Calculated properties

* CaCuAu [P-6m2]: r²SCAN wavelength (dip in reflectance) 500 nm, reflectance (dip in reflectance) 45 %
* orthorhombic Au3GeSr2 [Pmm2, no. 25]: r²SCAN wavelength (dip in reflectance) 470 nm, reflectance (dip in reflectance) 43 %
* Y4PTeS2 [P2/m]: r²SCAN wavelength (dip in reflectance) 470 nm, reflectance (dip in reflectance) 20 %
* InGa4Al [C2/m]: r²SCAN wavelength (dip in reflectance) 410 nm, reflectance (dip in reflectance) 74 %
* orthorhombic AuPtY [Cmcm, no. 63]: r²SCAN wavelength (dip in reflectance) 630 nm, reflectance (dip in reflectance) 43 %
* orthorhombic GaLuPt [Pnma, no. 62]: r²SCAN wavelength (dip in reflectance) 440 nm, reflectance (dip in reflectance) 39 %
* tetragonal Mg2MoRu [P4mm, no. 99]: r²SCAN wavelength (dip in reflectance) 650 nm, reflectance (dip in reflectance) 50 %
* orthorhombic Nb5Sn [Cmmm, no. 65]: r²SCAN wavelength (dip in reflectance) 480 nm, reflectance (dip in reflectance) 51 %
* orthorhombic Pd2TiZn [Pmmn, no. 59]: r²SCAN wavelength (dip in reflectance) 440 nm, reflectance (dip in reflectance) 47 %
* monoclinic Ag2Al4Mg3 [C2/m, no. 12]: r²SCAN wavelength (dip in reflectance) 570 nm, reflectance (dip in reflectance) 72 %
* orthorhombic Pd4Si4Y3 [Immm, no. 71]: r²SCAN wavelength (dip in reflectance) 410 nm, reflectance (dip in reflectance) 29 %
* Y6Au5Ga [Immm]: r²SCAN wavelength (dip in reflectance) 400 nm, reflectance (dip in reflectance) 37 %
* cubic Fe2HfZr [Fm-3m, no. 225]: r²SCAN wavelength (dip in reflectance) 450 nm, reflectance (dip in reflectance) 50 %
* CaPdAu4 [F-43m]: r²SCAN wavelength (dip in reflectance) 490 nm, reflectance (dip in reflectance) 51 %
* monoclinic Ag3Se6SnY2 [C2/m, no. 12]: r²SCAN wavelength (dip in reflectance) 690 nm, reflectance (dip in reflectance) 25 %
* hexagonal Bi2Hf6Si [P-62m, no. 189]: r²SCAN wavelength (dip in reflectance) 410 nm, reflectance (dip in reflectance) 34 %
* ErRhGa [Pnma]: r²SCAN wavelength (dip in reflectance) 450 nm, reflectance (dip in reflectance) 50 %
* orthorhombic Bi2Ir2Zr5 [Cmce, no. 64]: r²SCAN wavelength (dip in reflectance) 540 nm, reflectance (dip in reflectance) 45 %
* Th6C3N2H [C2/m]: r²SCAN wavelength (dip in reflectance) 400 nm, reflectance (dip in reflectance) 29 %
* tetragonal LaO4Pt2 [I4_1/a, no. 88]: r²SCAN wavelength (dip in reflectance) 590 nm, reflectance (dip in reflectance) 9 %
* Ca8ZnGa2 [C2/m]: r²SCAN wavelength (dip in reflectance) 580 nm, reflectance (dip in reflectance) 53 %
* hexagonal In3IrLa3Si2 [P-62m, no. 189]: r²SCAN wavelength (dip in reflectance) 570 nm, reflectance (dip in reflectance) 48 %
* Sc2Pd2Ag [C2/c]: r²SCAN wavelength (dip in reflectance) 430 nm, reflectance (dip in reflectance) 39 %
* cubic BiPd2Sc [Fm-3m, no. 225]: r²SCAN wavelength (dip in reflectance) 460 nm, reflectance (dip in reflectance) 37 %
* trigonal N2SU2 [P-3m1, no. 164]: r²SCAN wavelength (dip in reflectance) 480 nm, reflectance (dip in reflectance) 22 %
* tetragonal CaRhSc [P4/nmm, no. 129]: r²SCAN wavelength (dip in reflectance) 570 nm, reflectance (dip in reflectance) 35 %
* hexagonal AsC2SnTi4 [P-6m2, no. 187]: r²SCAN wavelength (dip in reflectance) 450 nm, reflectance (dip in reflectance) 43 %
* orthorhombic AlRh5Ta2 [Pbam, no. 55]: r²SCAN wavelength (dip in reflectance) 660 nm, reflectance (dip in reflectance) 53 %
* Y3Zn2Si3 [Cmcm]: r²SCAN wavelength (dip in reflectance) 620 nm, reflectance (dip in reflectance) 43 %
* TiTaSe4 [C2/m]: r2SCAN+rVV10 wavelength (dip in reflectance) 460 nm, reflectance (dip in reflectance) 22 %
* orthorhombic Al5Rh [Pmma, no. 51]: r²SCAN wavelength (dip in reflectance) 740 nm, reflectance (dip in reflectance) 65 %
* hexagonal AlIrMg2 [P6_3/mmc, no. 194]: r²SCAN wavelength (dip in reflectance) 660 nm, reflectance (dip in reflectance) 39 %